{"compound": "SiCO glass without hydrogen (carbon content 9 at.%, represented by Si₄₂C₁₀O₆₄)", "system": "one HCl molecule, at one cell's lowest site, centred 3.29 Å from the nearest atom of the undisturbed glass, closest contact H to O 2.17 Å", "method": "r2SCAN+rVV10", "remark": "not checked against measurements; the glass is a bond-switching model; for the intact gas, which may also react with the glass", "insertion energy (from the gas phase, negative when bound) [eV]": -0.49, "zero-point vibrational energy (ZPVE) correction to the solution energy [eV]": 0.04}
{"compound": "amorphous In-Ga-Zn oxide (In:Ga:Zn = 4:2:3)", "system": "In atom (bonded to 4 O; to 5 O without the defect; 2.47 Å from the defect) at an O vacancy (charge +2; the missing O was bonded to 2 In and 2 Zn; nearest metals In at 2.2 Å, Zn at 2.3 Å, Zn at 2.4 Å, In at 2.5 Å and In at 3.4 Å)", "method": "LAK on r2SCAN geometries", "remark": "such values missed their lab check, which had only other elements; a learned potential made the glass", "¹¹⁵In nuclear quadrupole coupling constant (C_Q) [MHz]": -203}
{"compound": "W", "space_group": "Im-3m", "system": "in tension along [110], other stresses relaxed", "method": "DFT-r2SCAN", "strain perpendicular to both the pulling direction and [001] at 15% axial extension [%]": -3.4, "strain perpendicular to both the pulling direction and [001] at 17.5% axial extension [%]": -3.5, "strain perpendicular to both the pulling direction and [001] at 20% axial extension [%]": -3.6}
{"compound": "reactant complex of the gas-phase abstraction Ir(EtCp)(cod) + OH → Ir(cyclo[C(CH2CH2)CHCHCHCH])(cod) + H2O", "system": "doublet; cod: 1,5-cyclooctadiene", "method": "ωB97M-V//ωB97X-D3(BJ)", "remark": "not checked against measurements", "ΔH(298 K) relative to separated reactants [kJ mol⁻¹]": -54.9}